Computed values

Within SevenNet-0 (machine-learned potential), Pt10RhIr in #139 (at 1.5 GPa) (remark: without LO-TO splitting) is found to have a highest-frequency Γ mode without LO–TO splitting of 166 cm-1.